{"compound": "bare Cu(111)", "system": "HfCl4 adsorbed on a full inhibitor layer of butyl(dimethylamino)dimethylsilane (bound by SiMe2(nBu)(NMe2) → SiC8H20N* + ½ H2; 1.3 per nm²), less one molecule per cell,, 1.48 nm² cell, gas at 10 Pa", "method": "transition-state theory on rev-vdW-DF2//r2SCAN+rVV10", "remark": "not checked against measurements; with estimated vibrations", "log10(equilibrium coverage) of the molecularly adsorbed species at 250 °C, as a fraction of sites and with reactions neglected": -3.2}
{"compound": "bare ruthenium(0001)", "system": "hexanethiol adsorbed, 1.01 nm² cell, gas at 10 Pa", "method": "transition-state theory on r2SCAN+rVV10", "log10(equilibrium coverage) of the molecularly adsorbed species at 250 °C, as a fraction of sites and with reactions neglected": 0.0}
{"compound": "bare TiN(100)", "system": "bis(ethylbenzene)molybdenum adsorbed on a full inhibitor layer of acetylacetone (enol) (bound by Hacac → C5H7O2* + ½ H2; 3.4 per nm²), less one molecule per cell,, 1.78 nm² cell, gas at 10 Pa", "method": "transition-state theory on r2SCAN+rVV10", "remark": "not checked against measurements; its electronic state is in doubt; with estimated vibrations", "log10(equilibrium coverage) of the molecularly adsorbed species at 250 °C, as a fraction of sites and with reactions neglected": -8.3}
{"compound": "methylated amorphous SiO2 (a model of SiOCH), with 2.8 Si-CH3 and 1.4 OH per nm²", "system": "HfCl4 adsorbed on a full inhibitor layer of butylphosphonic acid (bound by BuPO3H2 + OH* → PC4H10O3* + H2O; 0.7 per nm²), 1.45 nm² cell, gas at 10 Pa", "method": "transition-state theory on r2SCAN+rVV10", "remark": "not checked against measurements; one patch of a glass that a learned potential made; the slab may have a lower form; with estimated vibrations", "log10(equilibrium coverage) of the molecularly adsorbed species at 250 °C, as a fraction of sites and with reactions neglected": 0.0}